MS2 run on ordered Ta0.5Nb0.5P (No. 25), +5.4% shear strain between [001] and [010] finished: DOS near EF (about ±0.2 eV) = 0.173 states/eV per atom
DFT (LDA) run on WNb (Cmmm), on the lattice of WMo finished: DOS near EF (about ±0.2 eV) = 0.554 states/eV per atom, mean magnitude of the group velocity on the Fermi surface = 8.369 10⁵ m/s